We ran MACE-MPA-0+D3(BJ) (machine-learned potential) on hexagonal lithium niobium oxide LiNbO2 in P6_3/mmc and found that its E_form is -2.48 eV/atom.

We ran PET-MAD-S 1.6 (machine-learned potential) on monoclinic ordered PbSi1.5Ge2.5 in C2 and found that its E_form is 0.14 eV/atom.

When BiSb3Se3Te3 in Cm is calculated with PET-MAD-S 1.6+D3(BJ) (machine-learned potential), the E_form is -0.25 eV/atom.

We ran PET-MAD-S 1.6 (machine-learned potential) on cubic ordered InAs0.25P0.75 in P-43m and found that its E_form is -0.37 eV/atom.

When PdNiIn3 in P3m1 is calculated with revPBE (remark: doubtful: it includes the strain energy of another functional's geometry), the E_form is -0.22 eV/atom.

When Ni2InSb in Pmn21 is calculated with PBEsol, the E_form is -0.20 eV/atom.

When cubic ordered CdTe0.75Se0.25 in P-43m is calculated with MACE-MPA-0 (machine-learned potential), the E_form is -0.52 eV/atom.

We ran r2SCAN+D4 on tetradymite-type Sb2SeTe2 in R-3m and found that its E_form is -0.20 eV/atom.

We ran LDA on monoclinic Sc4O3SeS2 in C2 (remark: doubtful: it includes the strain energy of another functional's geometry) and found that its E_form is -2.69 eV/atom.

When cubic TiNbRu2 intermetallic in Fm-3m is calculated with PBEsol, the E_form is -0.45 eV/atom.

When GaAlSb2 in Cm is calculated with PBEsol, the E_form is 0.03 eV/atom.

When Sn3Si2GeO12 in P2 is calculated with PBE, the E_form is -1.84 eV/atom.

We ran WC on orthorhombic PdSeS in Pca2_1 (remark: doubtful: it includes the strain energy of another functional's geometry) and found that its E_form is -0.24 eV/atom.

We ran PBEsol on SnSi2C3 in Cmc21 and found that its E_form is 0.09 eV/atom.

When orthorhombic SbSBr in Pnma is calculated with r2SCAN+D3(BJ) (remark: doubtful: it includes the strain energy of another functional's geometry), the E_form is -0.64 eV/atom.

We ran SevenNet-l3i5 (machine-learned potential) on orthorhombic Hf3CN2 in Immm and found that its E_form is -1.57 eV/atom.